## amorphous HfO2 with 6.7 OH per nm², reaction [C5H7O2]* + Ru(EtCp)2 → EtCp* + [C5H7O2]Ru(EtCp)* (Ru(EtCp)2 = bis(ethylcyclopentadienyl)ruthenium) at a full inhibitor layer of acetylacetone (enol) (bound by Hacac + OH* → C5H7O2* + H2O; 3.3 per nm²), less one molecule per cell,, 1.19 nm² cell
rev-vdW-DF2//r2SCAN+rVV10 results
remark: not checked against measurements; from a constrained structure, not a true saddle; one patch of a glass that a learned potential made
transition-state energy (relative to the separated reactants): 4.35 eV

## clean (111) surface of copper, C atom (bonded to O and 2 C) of intact adsorbed acetone, coverage 1.14 × 10¹⁴ cm⁻²
PBEsol ΔSCF on r2SCAN+rVV10 geometries results
core-level C 1s binding energy (from the Fermi level, calibrated to one measured line): 286.06 eV

## second transition state in the aqueous cleavage of the Nb-N bond of NbO(OH)2-NHNbO(OH)2 (a cluster model of the oxidised surface of a nitride of Nb) by H3PO4, 3 further explicit waters, etchant at 1 mol/L, a path on which the metal first binds the new group; at this point: H transfer
B3LYP-D4/C-PCM results
Nb-N distance (bond to the leaving group): 2.217 Å
magnitude of the imaginary frequency: 499 cm-1

## rutile TiO2/GeO2 (100) superlattice, layers alternately 5 and 1 cation planes thick, unstressed cell, SG P2/m
r2SCAN+rVV10 results
remark: not checked against measurements
mean bond length of Ti: 1.951 Å
shortest bond of Ti: 1.922 Å
effective coordination number of Ti: 6
largest displacement of Ti from its ideal site: 0.06 Å
mean bond length of Ge: 1.904 Å
shortest bond of Ge: 1.890 Å

## bare molybdenum(110), inhibitor layer of butylphosphonic acid (bound by BuPO3H2 → PC4H10O3* + ½ H2), surface cell area 1.54 nm²
r2SCAN+rVV10 results
remark: this method missed its lab check on layers' densities and losses
reaction energy per added molecule (from 0 to 0.7 per nm²): -3.11 eV
reaction energy per added molecule (from 0.7 to 1.3 per nm²): -3.07 eV
reaction energy per added molecule (from 1.3 to 2 per nm²): -3.09 eV
reaction energy per added molecule (from 2 to 2.6 per nm²): -3.05 eV
reaction energy per added molecule (from 2.6 to 3.3 per nm²): -3.13 eV
reaction energy per added molecule (from 3.3 to 3.9 per nm²): -3.44 eV

## layered hexagonal (held flat) AlN with Zn on 8.33% of the cation sites and Zr on 8.33% of the cation sites, stress-free, one quasi-random Al40Zn4Zr4N48 cell
r2SCAN+rVV10 results
remark: not checked against measurements
lattice constant a: 3.337 Å
lattice constant c: 4.267 Å

## substitutional H on an O site in amorphous gallium zinc oxide (Ga/Zn = 5/1), avg. over sites
r2SCAN + transition-state theory results
remark: a learned potential made the glass; not checked against measurements
log10 of the lowest-barrier hop's rate per second (charge +1, H moves among the metals, at 100 °C): -6.5
log10 of the lowest-barrier hop's rate per second (charge +1, H moves among the metals, at 250 °C): -0.9
log10 of the lowest-barrier hop's rate per second (charge +1, H moves among the metals, at 400 °C): 2.3

## isolated neutral Fe–Tc diatomic system, lowest state found, E(AB) − E(A) − E(B)
scalar-relativistic Hartree-Fock results
remark: not checked against measurements
interaction energy (1.2 Å apart): 42.49 eV
interaction energy (1.3 Å apart): 28.42 eV
interaction energy (1.4 Å apart): 20.38 eV
interaction energy (1.5 Å apart): 15.14 eV
interaction energy (1.6 Å apart): 11.41 eV
interaction energy (1.8 Å apart): 6.388 eV

## gaseous TiCl4(PMe3), name: tetrachloro(trimethylphosphine)titanium
ωB97M-V//ωB97X-D3(BJ) results
remark: not checked against measurements
vertical ionization energy: 9.24 eV
adiabatic ionization energy: 8.28 eV
vertical electron affinity: 2.27 eV

## bare cobalt(0001), tetrakis(dimethylamido)hafnium adsorbed on a full inhibitor layer of (dimethylamino)trimethylsilane (bound by SiMe3(NMe2) → SiC5H14N* + ½ H2; 2.0 per nm²), less one molecule per cell,, 1.47 nm² supercell, gas pressure 10 Pa
transition-state theory on rev-vdW-DF2//r2SCAN+rVV10 results
remark: not checked against measurements; with estimated vibrations
log10 of the equilibrium fractional coverage by the intact molecule, ignoring reactions (250 °C): -6.3

## bare tungsten(110), HfCl4 adsorbed on a full inhibitor layer of butanoic acid (bound by nPrCOOH → C4H7O* + O* + ½ H2; 4.0 per nm²), less one molecule per cell,, 1.48 nm² supercell, gas pressure 10 Pa
transition-state theory on optB88-vdW//r2SCAN+rVV10 results
remark: not checked against measurements; with estimated vibrations
log10 of the equilibrium fractional coverage by the intact molecule, ignoring reactions (250 °C): 0.0

## Si substituting for Al at the 180° domain wall on (21-30) in wurtzite AlN, IDB*-type boundary kinked every 2½ cells, advancing by displacement of its kinks, defect in the +1 charge state, 123 Å² of wall per defect
LDA on r2SCAN+rVV10 geometries results
remark: not checked against measurements; uncorrected for its images' field, which can attract the wall
binding energy to the wall (positive if they attract): 0.096 eV
size of its energy difference between the two domains: 0.000 eV

## a-InGaO (In:Ga = 3:1), O atom (bonded to 1 In and 2 Ga; 2.87 Å from the defect) at interstitial H (charge -1; as H on metal; nearest metals In at 1.8 Å, In at 2.0 Å, Ga at 2.4 Å, In at 2.9 Å and In at 3.5 Å)
HSE06 on r2SCAN geometries results
remark: such values missed their lab check; a learned potential made the glass; usually not the lowest form at this charge; includes a lasting rearrangement of the glass
quadrupole coupling C_Q of ¹⁷O: 4.51 MHz

## a-InZnO (In:Zn = 1:5), Zn atom (bonded to 4 O; 2.90 Å from the defect) at an O vacancy (charge +2; the missing O was bonded to 4 Zn; nearest metals Zn at 1.7 Å, Zn at 2.1 Å, Zn at 2.9 Å, Zn at 2.9 Å and Zn at 3.0 Å)
r2SCAN results
remark: such values missed their lab check; a learned potential made the glass
quadrupole coupling C_Q of ⁶⁷Zn: 27.6 MHz
field-gradient asymmetry η: 0.66

## reaction Ti(CH3)(Cp)* → Ti(CH3)* + (Cp)* on Al-terminated Al3Ti(110)
optB88-vdW//rev-vdW-DF2 results
remark: this method puts whole depositions too far uphill
reaction energy (each species adsorbed separately): 1.25 eV

## gaseous LaBr2, name: lanthanum dibromide
ωB97M-V//ωB97X-D3(BJ) results
remark: not checked against measurements
adiabatic ionization energy: 5.88 eV
vertical electron affinity: 1.27 eV
adiabatic electron affinity: 1.41 eV
anion vertical detachment energy: 1.45 eV

## amorphous InGaZnO4 (cooled at 3 K/ps), In atom (bonded to 5 O at 2.02 to 2.21 Å), defect-free, quenched sample 4
LAK on r2SCAN geometries results
remark: such values missed their lab check, which had only other elements; a learned potential made the glass
quadrupole coupling C_Q of ¹¹⁵In: -262 MHz

## BCl3 adsorbed on hydroxylated α-Al2O3(0001), with 15.3 bridging OH per nm², coverage 0.73 per nm², intact
RPBE-D3//r2SCAN+rVV10 results
remark: not checked against measurements; a bond of the surface opens
adsorption energy (negative if bound): -1.31 eV

## the reaction CHC(CH)O* + O* → CHC(C)O* + OH* on Ru(10-15)
r2SCAN+rVV10//rev-vdW-DF2 results
remark: not checked against measurements
reaction energy (each species adsorbed separately): 0.05 eV

## gaseous SiCl2BrI, name: bromodichloroiodosilane
binary-encounter-Bethe (BEB) theory on Hartree-Fock orbitals with an ωB97M-V threshold results
remark: not checked against measurements
total electron-impact ionization cross section at 12 eV: 0.776 Å²
total electron-impact ionization cross section at 15 eV: 3.06 Å²
total electron-impact ionization cross section at 20 eV: 7.49 Å²
total electron-impact ionization cross section at 30 eV: 13.0 Å²
total electron-impact ionization cross section at 50 eV: 16.8 Å²
total electron-impact ionization cross section at 70 eV: 17.2 Å²

## the gas-phase dissociative electron attachment e⁻ + Al(NH2) → Al + NH2⁻
PBE0-D3(BJ)//ωB97X-D3(BJ) results
remark: not checked against measurements
thermochemical threshold energy at 0 K: 3.67 eV

## a-InZnO (In:Zn = 2:1), In atom (bonded to 5 O at 2.10 to 2.25 Å), defect-free, melt-quenched sample 1
LAK on r2SCAN geometries results
remark: such values missed their lab check, which had only other elements; a learned potential made the glass; the sign means little, as η is near 1
quadrupole coupling C_Q of ¹¹⁵In: -178 MHz

## gas-phase EI fragmentation ReO3 + e⁻ → [ReO2]⁺ + O + 2e⁻
r2SCAN-D4//ωB97X-D3(BJ) results
remark: not checked against measurements; a ground state's spin is unsure
thermochemical threshold energy at 0 K: 15.99 eV

## amorphous Ta54Al36C10, melt-quenched, atoms at rest
r2SCAN + Kubo-Greenwood on PBEsol geometries results
remark: this method missed its lab check on glasses; a learned potential made the glass
residual resistivity: 195 μΩ cm